Within r²SCAN, the Cu2MgSiTe4 (0 0 1) surface (I-42m, #121) (remark: may be polar) is found to have a specific surface energy of 0.86 J/m2. Within r2SCAN+U, the Mn2WF7 (1 1 0) surface (C2, #5) (remark: may be polar) is found to have a specific surface energy of 0.64 J/m2. the Lu3MgZrN5 (01-13) surface (P3m1, #156) was studied in r²SCAN, where its specific surface energy equals 1.35 J/m2. the K2CaY2Te5 (0001) surface (R3m, #160) was studied in r2SCAN+rVV10 (remark: may be polar), where its specific surface energy equals 0.54 J/m2. the cubic potassium hexafluorosilicate (3 3 1) surface (Fm-3m, #225) was studied in r²SCAN, where its specific surface energy equals 0.21 J/m2. Within r²SCAN, the AgH2F3 (1 0 -1) surface (C2/c, #15) is found to have a specific surface energy of 0.13 J/m2. Within r²SCAN, the Co2Be (3 2 1) surface (I4/mcm, #140) is found to have a specific surface energy of 2.67 J/m2. Within r²SCAN, the (103) surface of Co2CuAl3 (P4/mmm) is found to have a specific surface energy of 1.92 J/m2. Within r2SCAN+rVV10, the (100) surface of K5Hg3Sn2Bi (Cmc21) is found to have a specific surface energy of 0.30 J/m2. Within r²SCAN, the MgRu2O6 (1 1 0) surface (P4_2/mnm, #136) is found to have a specific surface energy of 1.13 J/m2. the C15 YCo2 (3 3 1) surface was studied in r²SCAN, where its specific surface energy equals 1.52 J/m2. Within r²SCAN, the InCrO3 (10-14) surface (R3c, #161) (remark: may be polar) is found to have a specific surface energy of 1.83 J/m2. Within r2SCAN+U, the (0001) surface of Mn3MoO6 (R3) is found to have a specific surface energy of 0.87 J/m2. Within r²SCAN, the Rb4Ba6Ni5Ir5O30 (0001) surface (R-3m, #166) is found to have a specific surface energy of 0.82 J/m2. the Mn5FeGe3 (0001) surface (P6_3/mcm, #193) was studied in r²SCAN, where its specific surface energy equals 1.24 J/m2. Within r²SCAN, the (11-22) surface of AlPO4 (P6422) is found to have a specific surface energy of 1.45 J/m2.